According to PBEsol, tetragonal BCuHg2S4 [I-4] has a computed minimum direct energy gap of 0.267 eV. According to PBEsol, rhombohedral intermetallic MgSc4PdCu2 [R-3m] has a bulk modulus B of 86 GPa. According to r2SCAN, a (10-11) slab of rhombohedral Y2Ni2Se (yttrium nickel selenide) [R-3m] (slab thickness = 13.4 Å) has a surface energy of 1.48 J/m². At the r²SCAN+D4 level, the (010) surface of RbAuSeS2 [C2/c] (12.4 Å film) shows an electron affinity χ of 2.58 eV. According to r2SCAN, In substituting for Al in MnAl [P4/mmm] (1 in 16) (remark: doubtful: it includes the strain energy of another functional's geometry) has a substitution energy E_sub of 1.26 eV. According to r2SCAN, substitutional Si on the Ge site (8-fold site) in monoclinic HfGe2 (hafnium germanide) [C2/c] (substituted fraction x = 1/20) has a lattice parameter along the a axis of 3.778 angstrom, a lattice constant b of 15.04 angstrom, a unit-cell edge length c of 3.740 angstrom, an average distance from the dopant site to its 8 nearest neighbors of 2.730 angstrom and a relative variation of the volume per atom of -0.451 %. At the r2SCAN level, the tetragonal intermetallic SrAu2ZnGa (100) surface [I-4m2] (slab thickness = 8.6 Å) (remark: doubtful) shows a mean density of states in a window of roughly ±0.2 eV centred on EF of 0.468 states/eV per atom. At the PBEsol level, the monoclinic intermetallic Ag5Zn2Ga4 (100) surface [C2/m] (slab thickness = 9.2 Å) shows a surface energy of 1.13 J/m². According to r2SCAN, monoclinic Pb2S2SeSn2Te [C2/m] (remark: doubtful: the cells may differ in a second way, such as a distortion that only some of them made, so their differences needn't come from the stated change) has a density of 6.662 g cm⁻³, a mean NN distance of 2.870 angstrom, a mean interatomic distance between selenium and its 6 nearest neighbouring atoms of 3.080 angstrom and a mean interatomic distance between tellurium and its 6 nearest neighbouring atoms of 3.190 angstrom. At the r2SCAN level, a neutral missing Ag atom in monoclinic AuAgBiSe3 (gold silver bismuth selenide) [P21/m] (24-atom supercell, referenced to the pure elements) (remark: doubtful: the cells may differ in a second way, such as a distortion that only some of them made, so their differences needn't come from the stated change) shows a formation enthalpy of 0.54 eV. According to MVS, tetragonal intermetallic CsIn3 [I-4m2] has a computed bandgap energy of 0.31 eV. According to HSE06, substitutional Au on the Al site in chalcopyrite AlCuS2 [I-42d] (substituted fraction x = 1/8) has a computed max. energy gap near EF of 2.504 eV and a computed ε(lowest unoccupied) − ε(highest occupied) of 0.000 eV. Experimentally, undoped AlCuS2 (chalcopyrite, I-42d) has a band gap of 3.35 eV. According to r2SCAN, the orthorhombic intermetallic Zr2Zn3 (100) surface [Fdd2] (slab thickness = 6.9 Å) has a mean density of states in a window of roughly ±0.2 eV centred on EF of 1.018 states/eV per atom. According to r2SCAN, tetragonal AgAsLi2Se4 [I-42m] has a ΔEf of -0.59 eV per atom. At the r2SCAN level, Au4In2Sb [R-3m] shows a lattice parameter along the a axis of 3.775 angstrom, a unit-cell edge length c of 37.84 angstrom, a density of 12.15 g cm⁻³, a mean NN distance of 2.819 angstrom and a minimum atomic pair distance r_min of 2.798 angstrom. At the HSE06 level, a (001) film of Sc2Zr2N3 (about 11 Å thick (on the ordered crystal's own axes), with Sn for the outermost Zr) shows a workfunction of 3.08 eV. According to HSE06+D3, a two-dimensional crystal of monoclinic Ga8Se5Te3 [Cm] (1L nanosheet) has a cleaving energy of 0.19 J/m². According to HISS, the (100) surface of Rb2AgBiCl6 [I4/m] (14.6 Å film) has a valence band maximum below the vacuum level of 7.11 eV. At the mBJ level, monoclinic BaPdO3 (barium palladium oxide) [C2/m] (remark: doubtful) shows a CBM effective mass of 1.44 m₀. According to HSE06, cubic NaRhF6 (sodium rhodium fluoride) [Fm-3m] has a largest atomic spin magnetic moment of 1.267 μB. At the PET-OMat-S (machine-learned potential) level, tetragonal CsLiCdTe2 (cesium lithium cadmium telluride) [I-4m2] shows a ΔEf of -0.92 eV per atom. At the PBEsol level, VIrGa [P-62m] shows a ΔEf of -0.49 eV per atom. At the r2SCAN level, the tetragonal intermetallic Mg3ScNi4 (110) surface [P4/mmm] (slab thickness = 8.7 Å) shows a workfunction of 3.93 eV. At the HSE06 level, substitutional Au on the Li site in cubic Li3SrTa4O12 (lithium strontium tantalum oxide) [Im-3] (substituted fraction x = 1/6) shows a mean density of states in a window of roughly ±0.4 eV centred on EF of 0.127 states/eV per atom.